Calculated properties

compound, symmetry, case, method, remark, result
trigonal In2TeSe, No. 164, "2D sheet, 1 layer", HSE06+D3(BJ), -, calculated band gap 1.9 eV
monoclinic Ga2In3N5, No. 8, "neutral indium monovacancy (V_In) (site 1 of 3), 30-atom cell, from the pure elements", GAM, doubtful: it includes the strain energy of another functional's geometry, defect formation energy 5.0 eV
(110)-oriented tetragonal AuPt2Fe surface, No. 123, 3.9 Å film, DFT (r2SCAN), -, surface energy 1.8 J/m2
RhPt8Al2, C2/m, "(001) surface, 5.9 Å film", HSEsol, -, density of states within about 0.2 eV of the Fermi level 0.552 states/eV per atom
tetragonal Cu4La2Ge3As, No. 99, "bismuth-for-germanium substitution (Bi_Ge) (site 1 of 3), 1 in 9", DFT (r2SCAN), -, substitution energy 1.0 eV
(001)-oriented orthorhombic GaIrSc surface, No. 62, 3.7 Å film, hybrid DFT (HSE06), doubtful: it includes the strain energy of another functional's geometry, surface energy 1.6 J/m2
rhombohedral CsO3Br, No. 160, "chlorine-for-bromine substitution (Cl_Br), 1 in 9", DD-r2SCANH, -, calculated widest gap near the Fermi level 8.296 eV; calculated gap between filled and empty levels 8.296 eV
rhombohedral Au3Ni3Te8, No. 166, "iron-for-gold substitution (Fe_Au) (4-fold site), 1 in 6", DFT-PBEsol, -, density of states within about 0.4 eV of the Fermi level 0.642 states/eV per atom; spin polarisation near the Fermi level -1.67 %; net spin moment of the cell 1.592 μB; largest spin moment on one atom 2.016 μB
ZrVGe, I4/mmm, "Hf substituting for V, 1 in 10", DFT-PBEsol, -, substitution energy 0.1 eV
rhombohedral La8As5S3, No. 166, -, OFR2, -, density of states within about 0.4 eV of the Fermi level 0.354 states/eV per atom
BaMgSi, Pnma, "(010) surface, 9.5 Å film", DFT-PBEsol, -, mean distance to the nearest neighbour 2.893 Å; distance between the film's outermost nuclei 7.274 Å; shortest distance between two atoms 2.693 Å
tetragonal In4PdY5, No. 123, -, HISS, -, density of states within about 0.2 eV of the Fermi level 0.440 states/eV per atom
VPt3, Pm-3m, "Hf substituting for V, 1 in 8", DFT (r2SCAN), -, lattice constant a 3.914 Å; mean distance from the doped site to its 12 nearest neighbours 2.795 Å; change in volume per atom 1.215 %
InCo2Hf2, -, "(100)-oriented film, about 7 Å thick (on the ordered crystal's own axes), with Mn for the outermost Co", HSEsol, -, work function 4.0 eV
monoclinic Pt2Zr3Se10, No. 12, -, PET-MAD-S 1.6+D3(BJ) (machine-learned potential), -, volume 24 Å³/atom
CaTiSb2, R3m, "(11-20) surface, 8.1 Å film", PET-OMat-S (machine-learned potential), -, surface energy 0.6 J/m2